Computed values

Formula & Symmetry & Case & Functional & Result \\
\hline
trigonal dititanium carbide & R$\bar{3}$m & spin-orbit: if heavy & r2SCAN meta-GGA & logarithmic mean energy of the phonons that couple in r2SCAN, with any correction for spin-orbit coupling 28.4 meV; London penetration depth without defects in r2SCAN, with any correction for spin-orbit coupling 62 nm; coherence length without defects in r2SCAN, with any correction for spin-orbit coupling 681 nm; product of λ and the phonons' mean square energy in r2SCAN, with any correction for spin-orbit coupling 578 meV² \\
ScTiN2 & C2/m & spin-orbit: if heavy & r2SCAN meta-GGA & logarithmic mean energy of the phonons that couple in r2SCAN, with any correction for spin-orbit coupling 39.0 meV; London penetration depth without defects in r2SCAN, with any correction for spin-orbit coupling 46 nm; coherence length without defects in r2SCAN, with any correction for spin-orbit coupling 442 nm; spread of the superconducting gap over the Fermi surface in r2SCAN, with any correction for spin-orbit coupling 88 %; product of λ and the phonons' mean square energy in r2SCAN, with any correction for spin-orbit coupling 943 meV² \\
Ba$_3$ZnGa & Amm2 & spin-orbit: if heavy & r2SCAN meta-GGA & logarithmic mean energy of the phonons that couple in r2SCAN, with any correction for spin-orbit coupling 6.2 meV; London penetration depth without defects in r2SCAN, with any correction for spin-orbit coupling 116 nm; coherence length without defects in r2SCAN, with any correction for spin-orbit coupling 1278 nm; product of λ and the phonons' mean square energy in r2SCAN, with any correction for spin-orbit coupling 33 meV² \\
Ho$_2$Ga$_3$Si & P6/mmm & spin-orbit: if heavy & r2SCAN meta-GGA & logarithmic mean energy of the phonons that couple in r2SCAN, with any correction for spin-orbit coupling 10.0 meV; London penetration depth without defects in r2SCAN, with any correction for spin-orbit coupling 60 nm; coherence length without defects in r2SCAN, with any correction for spin-orbit coupling 1142 nm; product of λ and the phonons' mean square energy in r2SCAN, with any correction for spin-orbit coupling 104 meV² \\